Calculated properties

[DD-r2SCAN] monoclinic hafnia, point defect As_O, oxygen site having 3 hafnium neighbours, mean distance 2.08 Å, excess of spin-up over spin-down worth 0 μB at charge +1 and 1 μB at charge 0 (remark: it has rearranged away from the named sites; a lower electronic state was found; one charge is never the lowest (negative U); such values missed their lab check): relaxation energy in charge state +1, from the equilibrium geometry of charge state 0 = 1.79 eV, mean number of phonons emitted (Huang–Rhys factor) on relaxing in charge state +1 from the charge 0 geometry = 51, effective phonon frequency ħΩ for charge state +1 in the +1/0 configuration coordinate diagram = 32 meV, relaxation energy in charge state 0, from the equilibrium geometry of charge state +1 = 1.88 eV, mean number of phonons emitted (Huang–Rhys factor) on relaxing in charge state 0 from the charge +1 geometry = 78, effective phonon frequency ħΩ for charge state 0 in the +1/0 configuration coordinate diagram = 21 meV